Calculated properties

MACE-MPA-0 (machine-learned potential) run on Pd-Au-In compound Pd5AuIn4 [P4/mmm], +3% biaxial strain in the (100) plane, other dimensions held finished: energy relative to the unstrained cell = 20.35 meV/atom, mean in-plane stress, positive in tension = 5.688 GPa
PBEsol run on Ca3MgO [Pm-3m] finished: formation energy = -1.2 eV per atom
PBEsol+D3(BJ) run on Hf-Nb-Mo compound Hf2NbMo3 [R-3m], +2% biaxial strain in the (0001) plane finished: volume = 18 Å³ per atom
PBEsol run on Mn-Ga-Al-In compound Mn2Ga2AlIn [Pmm2], Pmm2 order with 0% unlike pairs finished: volume = 17 Å³ per atom
LDA run on GaIn2PSb2 [I-4m2] (remark: without LO-TO splitting) finished: highest zone-center phonon frequency = 295 cm⁻¹
rVV10 run on C4H3As3 [Pc] finished: formation energy = 0.5 eV per atom
vdW-DF-C09 run on AgSbF4 [P4/mmm] finished: calculated band gap = 1.7 eV
PET-OMat-S (machine-learned potential) run on SrNiCu4 [P-6m2] finished: formation energy = -0.1 eV per atom
AM05 run on K4InBrCl4 [Cm], -2.4% biaxial strain in the (001) plane (remark: doubtful) finished: mean electron effective mass = 0.59 electron masses
r2SCAN run on ZrMn2Cu3 [P4/mmm] (remark: doubtful: it includes the strain energy of another functional's geometry) finished: formation energy = 0.0 eV per atom
PBEsol run on palladium zinc oxide Pd3ZnO6 [Cmmm], -1.5% uniaxial strain along [010], other dimensions held finished: median energy of the optical transitions = 2.427 eV, energy relative to the unstrained cell = 2.999 meV/atom, uniaxial stress, positive in tension = -5.439 GPa
PBEsol run on NbNi8 [I4/mmm], +0.75% biaxial strain in the (100) plane finished: calculated band gap = 0.0 eV